Simulation summary

adsorbate-free amorphous HfO2, inhibitor layer of (dimethylamino)trimethylsilane (bound by SiMe3(NMe2) → SiC3H9* + C2H6N*), slab cell with a surface area of 1.19 nm²
functional: rev-vdW-DF2//r2SCAN+rVV10
remark: r2SCAN+rVV10 missed its lab check on layers' densities and losses; one more molecule would fit; one patch of a glass that a learned potential made; sensitive to the site
reaction energy per added molecule (from 0 to 0.8 per nm²): -1.81 eV
reaction energy per added molecule (from 0.8 to 1.7 per nm²): -0.93 eV

bare TiN(100) slab, inhibitor layer of acetic acid (bound by AcOH → C2H3O2* + ½ H2), slab cell with a surface area of 1.78 nm²
functional: RPBE//r2SCAN+rVV10
remark: r2SCAN+rVV10 missed its lab check on layers' densities and losses
reaction energy per added molecule (from 3.9 to 4.5 per nm²): -1.25 eV
reaction energy per added molecule (from 4.5 to 5 per nm²): -1.02 eV
reaction energy per added molecule (from 5 to 5.6 per nm²): -1.20 eV
reaction energy per added molecule (from 5.6 to 6.2 per nm²): 2.23 eV

bare W(110), inhibitor layer of 1,3-dimethylimidazol-2-ylidene (bound by IMe → C5H7N2* + ½ H2), 1.48 nm² cell
functional: r2SCAN+rVV10
remark: this method missed its lab check on layers' densities and losses
reaction energy per added molecule (from 0 to 0.7 per nm²): -3.41 eV
reaction energy per added molecule (from 0.7 to 1.3 per nm²): -3.46 eV
reaction energy per added molecule (from 1.3 to 2 per nm²): -2.47 eV
reaction energy per added molecule (from 2 to 2.7 per nm²): -1.42 eV

pristine Mo(110), inhibitor layer of ethanethiol (bound by EtSH → C2H5S* + ½ H2), slab cell with a surface area of 1.54 nm²
functional: optB88-vdW//r2SCAN+rVV10
remark: r2SCAN+rVV10 missed its lab check on layers' densities and losses
reaction energy per added molecule (from 5.2 to 5.9 per nm²): -2.00 eV
reaction energy per added molecule (from 5.9 to 6.5 per nm²): -0.82 eV